Simulation summary

crystal & symmetry & functional & calculated band gap [eV] \\
\hline
Be1 Li1 O4 P1 & I-4 & hybrid DFT (HSE06) & 8.63 \\
As2 Fr2 Sn1 & Ibam & hybrid DFT (HSE06) & 1.29 \\